Computed values

near-interfacial V_O defect containing 2 added H atoms, a-SiO2 on a-InGaZnO4, 5.6 Å into the a-SiO2 from interface 1 by DFT (r2SCAN) (remark: one site in one model; includes a wider rearrangement of the stack; an unsure charge correction; the passivant doesn't stay bonded at the defect; not checked against measurements) => binding energy (positive if bound) relative to 2 free H atoms (Fermi level at the VBM of amorphous InGaZnO4) 7.66 eV, binding energy (positive if bound) relative to 2 free H atoms (Fermi level at mid-gap of amorphous InGaZnO4) 6.15 eV, binding energy (positive if bound) relative to 2 free H atoms (Fermi level at the CBM of amorphous InGaZnO4) 4.64 eV
cubic Cu (copper) (space group Fm-3m), Ca impurity by DFT (r2SCAN) (remark: this method missed its lab check on differences between solutes) => equilibrium activation energy of diffusion by vacancies, from its most stable site 1.34 eV
low-cristobalite SiO2(101) (single-silanol coverage: 4.9 nm⁻²), band of the O-H stretch of OH bonded to Hf (the highest in wavenumber of 3 such; one mode per cell) at the reacting site after the step O-Hf(C5H5)(OH)2* + H2O → O-Hf(OH)3* + CpH (earlier: HfCp(NMe2)3 binds at O-H and loses NMe2 as HNMe2, then H2O replaces the grafted group's NMe2 with OH, releasing HNMe2 (twice)), cell covering 1.6 square nanometres by DFT (PBEsol) (remark: the product may have lower forms) => mean length of the stretching bonds 0.964 Å
cleavage of hydrogen from surface-bound CH3N(CH3)CH2CH, with CH3N(CH3)CHCH and H both staying adsorbed, on NiAl(100) terminated by aluminum by rev-vdW-DF2 => C-H distance in the transition state (breaking bond) 1.83 Å, magnitude of the transition state's imaginary frequency (rigid slab) 515 cm-1, net Bader charge on the adsorbate in the transition state -1.76 e, zero-point correction to the forward barrier -0.17 eV
zircon-type hafnium orthosilicate, P–vacancy complex (P_Si–V_O), charge 0, spin 1/2, about Cs symmetry, nucleus: O with 1 P at 1.61 Å and 2 Hf at 2.25 to 2.31 Å, 2.25 Å from the atom with the most spin by hybrid DFT (HSE06) (remark: this charge is never the stable one) => principal ¹⁷O hyperfine value (smallest in size) 6.96 MHz, principal ¹⁷O hyperfine value (middle in size) 7.74 MHz, principal ¹⁷O hyperfine value (largest in size) 8.85 MHz, core-polarization part of the isotropic ¹⁷O hyperfine coupling -1.51 MHz
bixbyite In2O3 (space group Ia-3), As on O's site, net spin 1 μB at charge +4 and 0 μB at charge +3 by HISS (remark: it has rearranged away from the named sites; one charge is never the lowest (negative U); such values missed their lab check) => vertical emission energy if radiative (electron capture at charge +4) 0.52 eV, vertical photoionization energy (electron release from charge +3) 2.69 eV
CuBe (space group Pm-3m), in shear on (110) along [1-11], other stresses relaxed by DFT (PBEsol) (remark: not checked against measurements) => engineering shear strain at the peak stress 27 %
uncovered amorphous InGaZnO4, band of the antisymmetric deformation of CH3 bonded to Al (2 modes per cell) at the reacting site after the step AlMe2* → AlMe* + Me* (earlier: AlMe3 monomer dissociates at its bond to Me), cell covering 1.2 square nanometres by DFT (PBEsol) (remark: not checked against measurements; one small patch, and a learned potential made the glass; the product may have lower forms) => infrared intensity (per cell, field normal to the surface) 2.4 km/mol
freestanding (100)-oriented Hf0.5Zr0.5O2 thin film 6 cation layers thick, cut from the ferroelectric orthorhombic Pca2_1 phase, polar axis c, Hf and Zr in alternate planes, 1×2 cell, bare, doped with 1 Ce for Hf per 51 Å² cell, dopants in the outermost cation layer at the face with the lower vacuum level before doping by LDA on r2SCAN+rVV10 geometries (remark: not checked against measurements; the doped film is only metastable; includes a lasting rearrangement of the host) => solution energy (taking up fluorite CeO2 and giving off monoclinic HfO2) -0.456 eV per Ce, change on doping in the vacuum-level step (face with the higher vacuum level before doping minus face with the lower vacuum level before doping) 0.36 eV
the reaction HCOOH* → HCO* + OH* on Ru(0001) precovered with 1.3 dmpd per nm², 1.59 nm² cell, dmpd: 2,4-dimethylpentadienyl by optB88-vdW//rev-vdW-DF2 (remark: the same calculation in rev-vdW-DF2 missed its lab check on clean surfaces' barriers; the clean surface's cell may differ in width) => energy of the transition state less that on the clean surface, both relative to the gas -0.04 eV
amorphous GaF3, ligand transfer F* + Hacac → acac* + HF, which hands acac to a top Ga atom (originally bonded to 5 F), 1.39 nm² cell by transition-state theory on ωB97M-V//r2SCAN+rVV10 (remark: r2SCAN+rVV10 missed its lab check on barriers; a lower path may exist; one site of one small amorphous model; the products lie above the transition state) => log10 of the rate constant of crossing the barrier in s⁻¹ (from the adsorbed state, 150 °C) 2.9, log10 of the rate constant of crossing the barrier in s⁻¹ (from the adsorbed state, 250 °C) 4.8, log10 of the rate constant of crossing the barrier in s⁻¹ (from the adsorbed state, 350 °C) 6.1
silicon dangling bond backed by two Si and one Ge near the interface of HfO2/SiO2 on Si0.5Ge0.5(001) biaxially strained to Si, 0.5 Å into the Si0.5Ge0.5 from interface 1, the upper (001) face of Si0.5Ge0.5 against SiO2, total charge 0, reaction: Si• + H2 → Si-H + H by RPBE (remark: one path at one site in one model; the bonds that change differ from those named; the same calculation in HSE06 missed its lab check) => reaction energy from separated reactants to separated products 1.27 eV